Calculated properties

An O atom (bonded to 2 Ga and 1 Zn; to 1 In and 2 Ga without the defect; 3.92 Å from the defect) at interstitial H (charge -1; as a hydroxyl; nearest metals In at 2.6 Å, Ga at 2.6 Å, Ga at 3.1 Å, In at 3.3 Å and Ga at 3.4 Å) in a-InGaZnO₄ at a low density of 5.53 g/cm³ was studied in LAK on r2SCAN geometries (remark: such values missed their lab check; a learned potential made the glass; metals trap two of the electrons, and in HSE06 such forms are almost never as stable as charge +1), where its oxygen-17 quadrupolar coupling C_Q equals 4.57 MHz.